Crystal & Symmetry & Case & Functional & Remark & Total spin magnetic moment of the cell [μ_B] & Maximum local spin moment [μ_B] \\
\hline
GeSi2 & P3m1 & As_Si center (next to 3 Ge and 1 Si), substituted fraction x = 1/16 & DFT (LDA) & doubtful & 0.000 & 0.000 \\
ordered MgSn0.25Si0.75N2 & C2 & Ga_Si center (site 2 of 2), substituted fraction x = 1/6 & PBEsol+D3(BJ) & - & 0.990 & 0.124 \\
In2Ba3O5F2 & I4/mmm & Cd_In center, substituted fraction x = 1/4 & vdW-DF-cx & doubtful & 0.000 & 0.000 \\
CdZn2S3 (cadmium zinc sulfide) & P3m1 & As_S center (next to 1 Cd and 3 Zn), with 3.7% arsenic & DFT (LDA) & doubtful & 0.282 & 0.107 \\
α-quartz germanium(IV) oxide & - & Bi_Ge center, with 11.1% bismuth & DFT-PBEsol & - & 1 & 0.193 \\
Si5GeN8 & I-4 & In substituting for Si (site 2 of 2), 10% In & DFT-r2SCAN & - & 1 & 0.085 \\
Ga5AlN6 (gallium aluminum nitride) & Cm & Zn_Ga center (site 3 of 5), with 10% zinc & revPBE+D3 & doubtful & 0.112 & 0.031 \\
Cu3Au-type Pt3Ni & - & O_i^0 center, supercell size: 32 atoms & DFT-HSE06 & doubtful: the k-mesh, or the interpolation on it, may be too coarse & 17.52 & 1.489 \\